crystal & space group & case & measured & functional & remark & electrical resistivity at 300 K [uOhm cm] \\
\hline
Nb$_4$Ti$_2$Mo$_3$ & P-3m1 & - & - & GGA-PBEsol & - & 33.4 \\
Mo$_4$V$_2$C$_3$ & P31m & - & - & GGA-PBEsol & - & 11.6 \\
rock-salt HfN & - & +2% biaxial strain in the (111) plane, other dimensions held & unstrained HfN (fcc, Fm-3m): resistivity = 33 μΩ cm & GGA-PBEsol & - & 13.4 \\
Nb$_4$ZnC$_2$P & P-6m2 & - & - & GGA-PBEsol & - & 27.6 \\
BaSr & P-3m1 & - & - & GGA-PBEsol & doubtful & 112.1 \\
LaAg$_4$Zn$_2$ & I4/mmm & - & - & r²SCAN & - & 24.2 \\
Mo$_6$AgNi & Pm-3 & - & - & GGA-PBEsol & - & 48.1 \\
CaAuSi & P4/nmm & - & - & GGA-PBEsol & - & 47.1 \\